Simulation summary

## ZnSnN2 (Ima2)
r2SCAN results
crystal density: 5.202 g/cc
nearest-neighbor distance averaged over all atoms: 1.971 Å
unit-cell parameter a: 5.811 Å
b lattice parameter: 8.182 Å
cell parameter along the c axis: 5.695 Å
⟨d⟩ from the Sn site to its 4 NNs: 2.061 Å

## Sn2CGe (Pmn21)
PBEsol results
crystal density: 6.256 g/cc
nearest-neighbor distance averaged over all atoms: 2.298 Å
unit-cell parameter a: 3.883 Å
b lattice parameter: 7.996 Å
cell parameter along the c axis: 5.506 Å
mean radius of the first coordination shell around the tin site: 2.242 Å